DFT results

Cd3HgTe4 [Pm] by PBEsol → volume 34.0 Å³ per atom
Ba$_{3}$HfZr$_{2}$O$_{9}$ [P4/mmm] by HSE06@PBE → theoretical band gap 5.10 eV
ordered Sn$_{0.125}$Si$_{0.875}$C [P3m1], [11$\bar{2}$0], [0001] shear strain component = +4.5% by HSE06@PBE → theoretical band gap 1.51 eV
Cd$_{2}$BiTaO$_{6}$ [R$\bar{3}$] by PBE → mean electron effective mass 0.44 electron masses
CSi$_{7}$ [R3m] by PBE (remark: doubtful: it includes the strain energy of another functional's geometry) → formation energy 0.22 eV per atom
Eu$_{3}$CeO$_{4}$ [Amm2], under 15 GPa pressure by PBE → volume 17.8 Å³ per atom
ordered Si$_{0.5}$Sn$_{0.5}$ [Cm], [100], [010] shear strain component = +4.5% by PBEsol → energy relative to the unstrained cell 5.236 meV/atom, shear stress 1.413 GPa
Mg$_{3}$MnTe$_{4}$ [P$\bar{4}$m2], (001)-plane biaxial strain: +2.25% by MACE-MPA-0 (machine-learned potential) → energy relative to the unstrained cell 3.840 meV/atom, mean in-plane stress, positive in tension 0.791 GPa
B1 silicon carbide by GFN1-xTB (tight binding) → energy relative to the P3m1 structure 163.6 meV/atom
ordered W$_{3}$Ga$_{0.5}$Al$_{0.5}$ [Pm$\bar{3}$] by PBEsol → density of states within about 0.2 eV of the Fermi level 0.394 states/eV per atom
CaV9Rh [P63/mmc] by PBE → volume 16.3 Å³ per atom
Ge$_{2}$InSbTe$_{5}$ [P3m1], +3% strain applied along the [1$\bar{1}$00] axis by rev-vdW-DF2 → volume 31.3 Å³ per atom
TiTaAl$_{6}$ [P4/mmm] by r2SCAN → volume 15.6 Å³ per atom
GaAlO$_{3}$ [I4/mcm] by PBEsol → hole mass (harmonic mean over directions) 1.316 m_e
Ga6P2AsSb3 [Pm], -2.4% biaxial strain in the (001) plane, other dimensions held by PBEsol → energy relative to the unstrained cell 14.86 meV/atom, mean in-plane stress, positive in tension -4.127 GPa
TiCo$_{2}$Mn [Fm$\bar{3}$m] by PBEsol (remark: doubtful) → density of states within about 0.2 eV of the Fermi level 0.474 states/eV per atom, spin polarisation near the Fermi level 43.17 %